First-principles data

Al2 Cu1 Pd1 (space group Fm-3m) | r²SCAN | shear modulus: 53 GPa | Young's modulus E: 143 GPa
O24 Sb1 Ti7 Zr4 (space group P1) | r²SCAN | shear modulus: 72 GPa | Young's modulus E: 189 GPa
CaFe2O4-type BaLa<sub>2</sub>O<sub>4</sub> | r²SCAN | shear modulus: 42 GPa | Young's modulus E: 109 GPa
Bi1 F1 I2 O2 Pb2 (space group P4/nmm) | r²SCAN+rVV10 | shear modulus: 18 GPa | Young's modulus E: 46 GPa
GeSiSe3 (space group P21/c) | r²SCAN+D4 | shear modulus: 13 GPa | Young's modulus E: 32 GPa
MgW5O16 (space group Pc) | r²SCAN+U | shear modulus: 79 GPa | Young's modulus E: 201 GPa
Al2 P4 Sn1 Zn1 (space group I-4) | r²SCAN | shear modulus: 48 GPa | Young's modulus E: 120 GPa
Dy11 O24 Y5 (space group P1) | r²SCAN | shear modulus: 67 GPa | Young's modulus E: 176 GPa